Calculated properties

Crystal & Case & Method & (0/+2) level relative to the valence band maximum [eV] & (0/+2) level's depth below the conduction band minimum [eV] & (-1/0) level relative to the valence band maximum [eV] & (-1/0) level's depth below the conduction band minimum [eV] & (-2/-1) level relative to the valence band maximum [eV] & (-2/-1) level's depth below the conduction band minimum [eV] \\
\hline
tetragonal silver gallium sulfide & V(S) center & DD-RSH-CAM & 1.19 & 1.60 & 2.25 & 0.54 & 2.71 & 0.09 \\